r2SCAN+rVV10 gives a free-standing (111) slab of polar orthorhombic (Pca21) Hf0.5Zr0.5O2 with 2 cation layers ([001] polar axis, Hf and Zr on alternating atomic planes, pristine surfaces) (remark: not checked against measurements) a polar displacement in the film's middle as a share of the bulk's (along the bulk's direction) of 66 %, a polar displacement of the cations relative to the anions in the film's middle (in-plane magnitude) of 0.213 Å and a polar displacement of the cations relative to the anions in the film's middle (toward the positive face) of 0.022 Å.
r2SCAN+rVV10 gives a free-standing (011) slab of polar orthorhombic (Pca21) ZrO2 with 8 cation layers (polar axis c, with 1 × (O²⁻ added on the positive face and O²⁻ taken off on the negative face) per 38 Å² cell) (remark: not checked against measurements; it may have no barrier to the lower form; only metastable) a polar displacement in the film's middle as a share of the bulk's (along the bulk's direction) of 176 %, a polar displacement of the cations relative to the anions in the film's middle (in-plane magnitude) of 0.328 Å and a polar displacement of the cations relative to the anions in the film's middle (toward the positive face) of 0.393 Å.
r2SCAN+rVV10 gives a free-standing (110) film of 8 cation layers cut from polar orthorhombic (Pca21) HfO2 (polar axis c, at +1.5% biaxial strain, bare) (remark: not checked against measurements) a polar displacement in the film's middle as a share of the bulk's (along the bulk's direction) of 97 %, a polar displacement of the cations relative to the anions in the film's middle (in-plane magnitude) of 0.264 Å and a polar displacement of the cations relative to the anions in the film's middle (out-of-plane magnitude) of 0.000 Å.
r2SCAN+rVV10 predicts that an isolated ZnO(0001) slab of 6 cation planes built from the P6_3mc wurtzite phase (2×2 slab, F⁻ on the positive side and H⁺ on the negative side, each at a coverage of 2 per 36 Å²) (remark: not checked against measurements) has a polar displacement in the film's middle as a share of the bulk's (along the bulk's direction) of 103 %, a polar displacement of the cations relative to the anions in the film's middle (in-plane magnitude) of 0.002 Å and a polar displacement of the cations relative to the anions in the film's middle (toward the positive face) of 0.641 Å.
r2SCAN+rVV10 gives a free-standing (0001) film of 2 cation layers cut from wurtzite (P63mc) GaN (2×2 cell, with 3 × (F⁻ added on the positive face and H⁺ added on the negative face) per 35 Å² cell) (remark: not checked against measurements) a polar displacement in the film's middle as a share of the bulk's (along the bulk's direction) of 100 %, a polar displacement of the cations relative to the anions in the film's middle (in-plane magnitude) of 0.000 Å and a polar displacement of the cations relative to the anions in the film's middle (toward the positive face) of 0.637 Å.
r2SCAN+rVV10 predicts that an isolated AlN(0001) slab of 6 cation planes built from the P6_3mc wurtzite phase (3 H⁺ on the negative surface balanced by as many NH2⁻ on the positive surface, adsorbed in a 33 Å² (2×2) cell) (remark: not checked against measurements) has a polar displacement in the film's middle as a share of the bulk's (along the bulk's direction) of 104 %, a polar displacement of the cations relative to the anions in the film's middle (in-plane magnitude) of 0.000 Å and a polar displacement of the cations relative to the anions in the film's middle (toward the positive face) of 0.613 Å.